DFT results

At the RPBE on rescaled PBEsol geometries level, a free-standing 0.87 nm diameter [2-1-10] nanowire of Co [P63/mmc] (14 atoms per repeat, 300 K, current along the wire) (remark: not checked against measurements) shows a ballistic conductance (Fermi level shifted by -0.2 eV) of 10.8 G₀, a ballistic conductance (Fermi level shifted by -0.1 eV) of 10.5 G₀, a ballistic conductance (Fermi level shifted by +0.1 eV) of 10.6 G₀ and a ballistic conductance (Fermi level shifted by +0.2 eV) of 10.7 G₀. According to PBEsol, the solute Ag on the (100) surface of Cu [Fm-3m] (unreconstructed, with the step along [011], on the vicinal (9 -1 1) surface with terraces 11.4 Å wide, one Ag per 7.6 Å of step, with Ag in place of a top-layer Cu atom in the terrace's middle) has a height above the unrelaxed terrace of 0.25 Å and a shortest Ag-Cu distance of 2.59 Å. According to CCSD(T)//ωB97X-D3(BJ), gaseous LaBr3 (name: lanthanum tribromide) has a vertical ionization energy of 10.52 eV. According to rev-vdW-DF2, an Rh(111) substrate with a pseudomorphic Ir coating (remark: the same calculation in r2SCAN+rVV10 missed its lab check on wetting) has an energy per atom to add monolayer 1 from the unstrained bulk metal (negative if it wets) of 0.04 eV, an energy per atom to add monolayer 2 from the unstrained bulk metal of 0.03 eV, an energy per atom to add monolayer 3 from the unstrained bulk metal of 0.00 eV, a change in surface energy from the first monolayer, against the bulk metal of 0.10 J/m², a binding energy per atom of the first monolayer against free atoms (positive if bound) of 7.67 eV and an energy per atom to bury the first monolayer under the substrate's top layer of -0.07 eV. At the r2SCAN+rVV10 level, wz-GaN:Mg,Ta with 33.3% Mg and 16.7% Ta as percentages of all cation sites (cell and ions relaxed to zero stress, one Ga24Mg16Ta8N48 SQS cell, single ferroelectric domain) (remark: not checked against measurements) shows an elastic constant C11 of 261 GPa, an elastic constant C12 of 120 GPa, an elastic constant C13 of 100 GPa, an elastic constant C33 of 200 GPa and an elastic constant C44 of 75 GPa. According to r2SCAN+rVV10, the reaction Si-CH3 + CH3OH → Si-OCH3 + CH4 of one molecule with one Si-CH3 bond in organosilicate glass (SiCOH) with two methyl groups to three Si (modelled as Si27C18O45H54) (at one 1.83 Å bond picked as typical, with the attacked Si bonded to 3 O and 1 C, and the leaving C to 3 H and 1 Si at angles of 108°, 111° and 113° to the bond) (remark: this method missed its lab check on reaction energies; the glass is a bond-switching model) has a free energy of reaction (each gas at 1 bar, with the by-product removed to the gas, 25 °C) of -1.18 eV, a free energy of reaction (each gas at 1 bar, with the by-product removed to the gas, 400 °C) of -1.08 eV and a free energy of reaction (each gas at 1 bar, with the by-product removed to the gas, 900 °C) of -0.95 eV. At the rev-vdW-DF2 level, atomic Cl adsorbed on Si-terminated MnP-type RhSi(011) (axes b < a < c) precovered with 3.8 (Cp) per nm² (surface cell area 1.58 nm²) (remark: the layer rearranges into a higher form than its reference, and a lower one may exist; the search may have missed a lower arrangement of the layer) shows a net Bader charge on the adsorbate of -0.74 e, a work function change on adsorption of -0.12 eV and a highest harmonic wavenumber of the adsorbate of 271 cm-1. At the B3LYP-D4/C-PCM level, the second intermediate in the aqueous cleavage of the Si-O bond of Si(OH)2F-OSiH3 (a cluster model of SiO2) by HF with HCl (3 further explicit waters, etchant at 1 mol/L, its parts already together, associative path; at this point: adduct) shows a Si-O distance (bond to the leaving group) of 1.863 Å. At the HSE06 on r2SCAN geometries level, an O atom (bonded to 1 In, 1 Ga and 1 Zn; 2.62 Å from the defect) at interstitial H (charge +1; as a hydroxyl; nearest metals In at 2.6 Å, In at 2.7 Å, Ga at 3.0 Å, Ga at 3.0 Å and Zn at 3.4 Å) in a-InGaZnO4 (remark: such values missed their lab check; a learned potential made the glass) shows a quadrupole coupling C_Q of ¹⁷O of 5.39 MHz. According to DD-RSH-CAM, Mg at an interstitial site in tungstenite (tungsten disulphide) [P6_3/mmc, no. 194] (remark: a lower state may be missing; a less sure level; may be too deep; a charge may not be stable; this method missed its lab check) has a transition level above valence band (+2/+1) of 1.07 eV, a transition level below conduction band (+2/+1) of 0.55 eV, a transition level above valence band (+1/0) of 1.29 eV and a transition level below conduction band (+1/0) of 0.32 eV. At the r2SCAN on r2SCAN+rVV10 geometries level, a surface Hf atom (bonded to 6 O; 2.1 Å below the surface's top heavy atom; one of 3 alike) of hydroxylated m-HfO2(-111) surface with terminal OH, bridging OH and H2O coverages of 2.3, 2.3 and 2.3 nm⁻² shows a Bader charge of Hf (ground state) of 2.64 e and a Bader charge of Hf (with the core hole, counting its charge) of 2.78 e. At the ωB97X-D3(BJ) level, the transition state of the gas-phase abstraction ZrCl4 + SiCl3 → ZrCl3 + SiCl4 (doublet path) shows a net spin population on the first reactant's atoms of 0.47. At the transition-state theory on r2SCAN+rVV10 level, dicarbonyl(cyclopentadienyl)cobalt adsorbed on amorphous Al2O3 with 7.2 OH/nm² (1.11 nm² surface unit cell, gas-phase pressure of 10 Pa) (remark: not checked against measurements; includes a surface proton's move; one patch of a glass that a learned potential made; the slab has a lower form) shows a log10 of the equilibrium fractional coverage by the intact molecule, ignoring reactions (250 °C) of -6.0. At the B2GP-PLYP-D3(BJ)//ωB97X-D3(BJ) level, gaseous GeH(NH2)2 (name: diamidohydridogermanium) (remark: not checked against measurements) shows a vertical ionization energy of 7.31 eV, an adiabatic ionization energy of 6.21 eV, a vertical electron affinity of 0.52 eV, an adiabatic electron affinity of 1.37 eV and an anion vertical detachment energy of 2.29 eV. According to CCSD(T)//PBE0-D3(BJ), the gas-phase reaction SnMe(NH2)3 → Sn(NH2)3 + Me has a bond dissociation enthalpy at 298 K of 276.7 kJ/mol. At the r2SCAN+rVV10 level, one He atom in low-density amorphous form of SiO2 (at the transition state in the bottleneck of one simulation cell, within a ring of 9 Si and 9 O, centered 2.86 Å from the nearest atom of the unperturbed glass, shortest contact He···O 2.88 Å) (remark: the glass is a bond-switching model) shows a harmonic wavenumber of the guest with the glass held still (highest mode) of 160 cm-1 and a harmonic wavenumber of the guest with the glass held still (2nd highest mode) of 100 cm-1. At the ωB97X-D3(BJ) level, the product complex of the gas-phase reaction CoCp(CO)2 + SiCl(OSiH3)3 → CoCl(CO)2 + Si(OSiH3)3(cyclo[CHCHCHCHCH]) (singlet; second reactant: a molecular model of a chloride; surface modeled: silica) shows a Si-C distance (bond that the reaction forms) of 1.88 Å and a Si-C Mayer bond order (bond that the reaction forms) of 0.98. At the DD-r2SCAN level, Os on Zr's site in monoclinic ZrO2 [P21/c] (net spin 1 μB at charge -3 and 0 μB at charge -4, in a metastable form at charge -4) (remark: one charge is never the lowest (negative U); it has rearranged away from the named sites; the host also self-traps holes; such values missed their lab check) shows a vertical emission energy if radiative (hole capture at charge -4) of 4.84 eV. According to transition-state theory on rev-vdW-DF2//r2SCAN+rVV10, H2 adsorbed on AlN(0001), with NH2 on three in four of the top Al atoms and NH3 on the rest, carrying the product of Ru(tmm)(CO)3 → Ru(tmm)(CO)2* + CO (1.00 nm² surface unit cell, gas-phase pressure of 10 Pa) (remark: not checked against measurements; the polar slab has an unscreened field; the precursor's own reaction is doubtful) has a log10 of the equilibrium fractional coverage by the intact molecule, ignoring reactions (250 °C) of -7.1. At the r2SCAN level, an O atom (bonded to 1 In, 1 Ga and 1 Zn; 2.97 Å from the defect) at an O vacancy holding two H (charge 0; as two H on metals; the missing O was bonded to 1 In, 1 Ga and 2 Zn; nearest metals Ga at 1.8 Å, Zn at 1.8 Å, Zn at 2.5 Å, In at 2.9 Å and Zn at 3.5 Å) in amorphous oxide with a metal composition of In:Ga:Zn = 1:3:6 (remark: such values missed their lab check; a learned potential made the glass; includes a lasting rearrangement of the glass) shows a quadrupole coupling C_Q of ¹⁷O of 4.21 MHz and a field-gradient asymmetry η of 0.74. According to r2SCAN+rVV10, Ag4/W(110) (most stable 3D or vertical isomer) has a shortest Ag-Ag distance within the cluster of 2.72 Å, a shortest distance to a surface W atom of 2.73 Å, a net Bader charge on the cluster of -0.59 e, a net Hirshfeld spin moment on the cluster of 0.0 μB and an adhesion energy against the free cluster frozen in this shape (positive if bound) of 7.99 eV. According to transition-state theory on rev-vdW-DF2//r2SCAN+rVV10, the reaction Ru(tmm)(CO)3 → C7H5O3Ru* + H* (by C-H scission; Ru(tmm)(CO)3 = tricarbonyl(trimethylenemethane)ruthenium) at a full inhibitor layer of trimethoxy(propyl)silane (bound by Si(nPr)(OMe)3 → SiC5H13O2* + CH2O* + ½ H2; 2.0 per nm²) on bare molybdenum(110) (1.54 nm² surface unit cell, gas-phase pressure of 10 Pa) (remark: not checked against measurements; an unconfirmed saddle; assumes that the H is carried off; with estimated vibrations) has a log10 of the net rate per site in s⁻¹, ignoring competing reactions (150 °C) of -5.0, a log10 of the net rate per site in s⁻¹, ignoring competing reactions (250 °C) of -4.6 and a log10 of the net rate per site in s⁻¹, ignoring competing reactions (350 °C) of -4.3. At the binary-encounter-Bethe (BEB) theory on Hartree-Fock orbitals with an ωB97M-V threshold level, gaseous MoClBr3 (name: tribromochloromolybdenum) (remark: not checked against measurements; Hartree-Fock's electronic state may differ from DFT's) shows a total electron-impact ionization cross section at 10 eV of 0.203 Å², a total electron-impact ionization cross section at 12 eV of 0.618 Å², a total electron-impact ionization cross section at 15 eV of 2.88 Å², a total electron-impact ionization cross section at 20 eV of 7.66 Å², a total electron-impact ionization cross section at 30 eV of 13.4 Å² and a total electron-impact ionization cross section at 50 eV of 17.6 Å². According to ωB97X-D3(BJ), gaseous GaF2Br (name: bromodifluorogallium) has a zero-point energy of 0.140 eV.